First-principles data

[r2SCAN+SOC] SrCaPt2Ga (space group Imm2), -1.5% biaxial strain in the (010) plane, other dimensions held: average DOS within approximately ±0.2 eV of the Fermi level = 0.351 states/eV per atom
[GGA-PBEsol] MoV (space group Pm-3m): average DOS within approximately ±0.2 eV of the Fermi level = 0.657 states/eV per atom, average electron speed at the Fermi level = 6.909 10⁵ m/s, modulus of rigidity (Hill average) = 76.57 GPa, VRH-averaged elastic modulus E = 207.9 GPa, second-order elastic constant C11 = 412.1 GPa, second-order elastic constant C12 = 160.0 GPa
[GGA-PBEsol] Si2GeSn (space group R-3m, No. 166): average DOS within approximately ±0.2 eV of the Fermi level = 0.042 states/eV per atom
[HSE] CuPS (space group Pmn21, No. 31): average DOS within approximately ±0.2 eV of the Fermi level = 0.235 states/eV per atom
[GAM] ZrSi7 (space group Fm-3m, No. 225), lattice parameters set to ZrAl7 values (remark: doubtful): average DOS within approximately ±0.2 eV of the Fermi level = 0.395 states/eV per atom
[r²SCAN] HfTiAu2 (space group P4mm): average DOS within approximately ±0.2 eV of the Fermi level = 0.489 states/eV per atom, average electron speed at the Fermi level = 4.609 10⁵ m/s
[r²SCAN] RuSnGe (space group F-43m, No. 216): average DOS within approximately ±0.2 eV of the Fermi level = 0.777 states/eV per atom, average electron speed at the Fermi level = 4.916 10⁵ m/s, direction-averaged Drude plasma frequency = 5.526 eV, bulk resistivity × MFP, directional mean = 9.104 10⁻¹⁶ Ω m²
[DFT-LDA] HfPdTe4 (space group P-3m1): average DOS within approximately ±0.2 eV of the Fermi level = 0.347 states/eV per atom
[HSE] SbGeSi6 (space group R3, No. 146): average DOS within approximately ±0.2 eV of the Fermi level = 0.271 states/eV per atom
[DFT-LDA] MgCu2SnSe4 (space group P-42m): average DOS within approximately ±0.2 eV of the Fermi level = 0.122 states/eV per atom
[r²SCAN] Cu5Si (space group P-62m, No. 189): average DOS within approximately ±0.2 eV of the Fermi level = 0.302 states/eV per atom
[GGA-PBEsol] AlAgAu2 (space group Cmmm, No. 65), lattice parameters set to Au2AgZn values: average DOS within approximately ±0.2 eV of the Fermi level = 0.307 states/eV per atom, average electron speed at the Fermi level = 9.164 10⁵ m/s, direction-averaged Drude plasma frequency = 7.414 eV, bulk resistivity × MFP, directional mean = 9.932 10⁻¹⁶ Ω m²
[GGA-PBEsol] La3In2 (space group I4/mmm): average DOS within approximately ±0.2 eV of the Fermi level = 1.308 states/eV per atom, direction-averaged Drude plasma frequency = 3.658 eV, Drude plasma frequency for light polarized in the basal plane = 4.074 eV, unscreened plasma frequency along c = 2.636 eV, bulk resistivity × MFP, directional mean = 13.71 10⁻¹⁶ Ω m², ρλ perpendicular to the c-axis = 11.06 10⁻¹⁶ Ω m²
[LDA (VWN)] Ga5HfSc2 (space group I4mm, No. 107): average DOS within approximately ±0.2 eV of the Fermi level = 0.494 states/eV per atom
[r²SCAN] Hf2MoPd (space group Fm-3m): average DOS within approximately ±0.2 eV of the Fermi level = 0.379 states/eV per atom, average electron speed at the Fermi level = 4.433 10⁵ m/s, direction-averaged Drude plasma frequency = 3.731 eV, bulk resistivity × MFP, directional mean = 17.85 10⁻¹⁶ Ω m²
[HSE] B2 AlPd, strained +2.25% in shear between [110] and [001]: average DOS within approximately ±0.2 eV of the Fermi level = 0.257 states/eV per atom, average electron speed at the Fermi level = 12.70 10⁵ m/s, strain energy = 1.555 meV/atom, σ_shear = 1.514 GPa
[rVV10] WSTe (space group P-3m1), on the lattice of HfSTe: average DOS within approximately ±0.2 eV of the Fermi level = 0.572 states/eV per atom
[optB88-vdW] GaPtZr (space group P63/mmc, No. 194): average DOS within approximately ±0.2 eV of the Fermi level = 0.566 states/eV per atom
[HSE] Ti3Ir2NiAl3 (space group P-62m), +3% biaxial strain in the (0001) plane: average DOS within approximately ±0.2 eV of the Fermi level = 0.149 states/eV per atom, strain energy = 30.27 meV/atom, mean in-plane stress σ_∥ (positive = tensile) = 10.41 GPa
[r2SCAN-L] Mn4ZrTa (space group F-43m, No. 216), lattice parameters set to HfZrMn4 values: average DOS within approximately ±0.2 eV of the Fermi level = 0.995 states/eV per atom, electron spin polarization in an energy window around E_F = 49.42 %, highest spin moment of any atom = 1.609 μB
[HSE03] SnTaBa2O6 (space group P4/mmm, No. 123), at p = 16 GPa: average DOS within approximately ±0.2 eV of the Fermi level = 0.265 states/eV per atom
[HSE] Sn2CuBeAs4 (space group I-42m, No. 121): average DOS within approximately ±0.2 eV of the Fermi level = 0.439 states/eV per atom
[GGA-PBEsol] Ag5Zn (space group P4/mmm, No. 123): average DOS within approximately ±0.2 eV of the Fermi level = 0.272 states/eV per atom, direction-averaged Drude plasma frequency = 8.481 eV, Drude plasma frequency for light polarized in the basal plane = 8.444 eV, unscreened plasma frequency along c = 8.555 eV, bulk resistivity × MFP, directional mean = 9.014 10⁻¹⁶ Ω m², ρλ perpendicular to the c-axis = 8.791 10⁻¹⁶ Ω m²
[HSE] InAgSr (space group Imm2, No. 44): average DOS within approximately ±0.2 eV of the Fermi level = 0.434 states/eV per atom, modulus of rigidity (Hill average) = 19.90 GPa, VRH-averaged elastic modulus E = 51.12 GPa, Hill-averaged Poisson ratio = 0.285, speed of sound (longitudinal, polycrystalline) = 3.290 km/s, transverse elastic wave velocity in the polycrystal = 1.805 km/s